| Compound | Case | Functional | Remark | Result |
|---|---|---|---|---|
| regular bond between Si and O near the interface of monoclinic HfO₂(001) on non-crystalline SiO₂ | 0.6 Å into the amorphous SiO2 from interface 1, total charge 0, reaction: Si-O + HF → Si-F + H-O | r²SCAN | one path at one site in one model; the bonds that change differ from those named; an end point may not be fully relaxed; not checked against measurements | forward barrier 1.63 eV |
| O vacancy close to the Si(001)/HfSiO₄ interface | 2.7 Å into the amorphous HfSiO4 from interface 1, the upper (001) face of Si against HfSiO4, total charge 0, reaction: the O vacancy + H2 → 2 H on its cations | HSE | one path at one site in one model; an end point may not be fully relaxed; more than one step, with one saddle converged; not checked against measurements | forward barrier 0.69 eV |
| a regular Si-O bond near the interface of SiO2 on Si0.75Ge0.25(001) strained to Si | 0.6 Å into the Si0.75Ge0.25 from interface 1, total charge 0, reaction: Si-O + HF → Si-F + H-O | RPBE | one path at one site in one model; not checked against measurements | forward barrier 0.96 eV; reverse barrier 0.26 eV; reaction energy (final less initial state) 0.69 eV |
| a Ge dangling bond (backed by two Ge and one O) near the interface of GeO2 on Ge(001) | 0.9 Å into the Ge from interface 1, total charge 0, reaction: among the atoms of Ge-Cl + H2O, a step that breaks Ge-Cl and O-H and forms Ge-O, Ge-Cl, Ge-O and O-H | r²SCAN | one path at one site in one model; a more direct path may be much lower; may include a change elsewhere in the stack; more than one step, with one saddle converged; not checked against measurements | forward barrier 0.67 eV; reverse barrier 0.85 eV |
| a Ge dangling bond (backed by two Si and one Ge) near the interface of SiO2 on relaxed Si0.5Ge0.5(001) | 0.5 Å into the Si0.5Ge0.5 from interface 2, total charge 0, reaction: Ge-H → bare Ge + H on a nearby anion | RPBE | one path at one site in one model; the same calculation in HSE06 missed its lab check | forward barrier 1.74 eV |
| a Ga dangling bond (backed by three As) near the interface of Al2O3 on In0.5Ga0.5As(110) | 1.2 Å into the In0.5Ga0.5As from interface 1, the upper (110) face of In0.5Ga0.5As against Al2O3, total charge +1, reaction: Ga-H + H in a bond of the channel → bare Ga + H2 | r²SCAN | one path at one site in one model; the bonds that change differ from those named; the reactants have a lower arrangement; not checked against measurements | forward barrier 0.72 eV; reaction energy (final less initial state) -0.51 eV |
| •Ga≡N3 defect near the HfO₂/GaN(0001) interface | 0.7 Å into the GaN from interface 1, the Ga face, (0001), of GaN against HfO2, total charge 0, reaction: Ga• + HF → Ga-F + H | HSE | one path at one site in one model; the released atom ends up bonded, not free; not checked against measurements | forward barrier 0.76 eV |
| Si•(O₂Si) dangling bond near the Si(110)/SiO₂ boundary | 1.4 Å into the amorphous SiO2 from interface 1, total charge 0, reaction: Si• + HF → Si-F + H | HSE | one path at one site in one model; the released atom ends up bonded, not free; the climb out of an intermediate well exceeds this barrier; more than one step, with one saddle converged; not checked against measurements | forward barrier 0.21 eV |
| host Si-O bond close to the interface of an amorphous La₂O₃ film on amorphous SiO₂ | 2.7 Å into the amorphous SiO2 from interface 1, total charge 0, reaction: Si-O + HCl → Si-Cl + H-O | r2SCAN+rVV10 | one path at one site in one model; not checked against measurements | forward barrier 2.91 eV; reverse barrier 3.40 eV; reaction energy (final less initial state) -0.49 eV |
| dangling bond on an As atom bonded to two Ga and one As, near the interface of Al₂O₃ deposited on the As-terminated GaAs(001) surface | 1.6 Å into the GaAs from interface 2, the lower As-terminated (001) face of GaAs against Al2O3, total charge 0, reaction: As-H → H in one of that atom's back bonds | r²SCAN | one path at one site in one model; the bonds that change differ from those named; the reactants have a lower arrangement; not checked against measurements | forward barrier 0.49 eV; reaction energy (final less initial state) -0.62 eV |
| threefold-coordinated Ge atom with one dangling bond and three Ge neighbours, near the interface between HfO₂ and Ge(001) | 0.6 Å into the Ge from interface 1, the upper (001) face of Ge against HfO2, total charge 0, reaction: Ge• + HCl → Ge-Cl + H | LC-ωPBE | one path at one site in one model; the released atom ends up bonded, not free; an end point may not be fully relaxed; more than one step, with one saddle converged; the path dips below its start; not checked against measurements | forward barrier 0.72 eV |
| C dangling bond back-bonded to three Si atoms near the interface of SiO₂ on the polar (0001) and (000-1) faces of 4H-SiC | 0.8 Å into the 4H-SiC from interface 2, the C face, (000-1), of 4H-SiC against SiO2, total charge +1, reaction: among the atoms of C-H + H on an anion, a step that breaks O-H and forms C-H | HISS | one path at one site in one model; a more direct path may be much lower; the reactants have a lower arrangement; the same calculation in HSE06 missed its lab check | forward barrier 1.65 eV |
| Si dangling bond (Si₂Ge back-bonds) near the interface of HfO₂/SiO₂ with Si₀.₅Ge₀.₅(001) strained to the Si lattice | 0.5 Å into the Si0.5Ge0.5 from interface 1, the upper (001) face of Si0.5Ge0.5 against SiO2, total charge 0, reaction: Si-H → bare Si + H in a nearby bond | HISS | one path at one site in one model; the same calculation in HSE06 missed its lab check | forward barrier 2.81 eV |
| host Al-O bond close to the interface of an amorphous Al₂O₃ film on amorphous Si₃N₄ | 1.1 Å into the amorphous Al2O3 from interface 1, total charge 0, reaction: Al-O + H2 → Al-H + H-O | RPBE | one path at one site in one model; not checked against measurements | forward barrier 1.52 eV; reverse barrier 0.37 eV; reaction energy (final less initial state) 1.15 eV |
| an O vacancy near the interface of amorphous Al2O3 on monolayer MoS2 | 1.5 Å into the amorphous Al2O3 from interface 1, total charge +2, reaction: H in the O vacancy + H on a nearby anion → the vacancy + H2 | r2SCAN+rVV10 | one path at one site in one model; may include a change elsewhere in the stack; not checked against measurements | forward barrier 1.43 eV |
| O vacancy near the interface of amorphous HfO₂ on monolayer MoS₂ | 2.1 Å into the amorphous HfO2 from interface 1, total charge +2, reaction: H in the O vacancy + H on a nearby anion → the vacancy + H2 | HSE06+D3(BJ) | one path at one site in one model; not checked against measurements | forward barrier 0.67 eV; reverse barrier 0.29 eV; reaction energy (final less initial state) 0.38 eV |